With PBEsol, we obtain for tetragonal zinc aluminum selenide in P-42m (+0.75% uniaxial strain along [110]) a static dielectric constant κ of 9.4. Calculations on PbPtWO6 in P312 with LDA yield a static dielectric constant κ of 25.8. Calculations on trigonal RaPbSeO6 in P312 with r2SCAN yield a static dielectric constant κ of 12.7. Calculations on tetragonal Mg2AgGaS4 in I-42m with PBEsol yield a static dielectric constant κ of 8.0.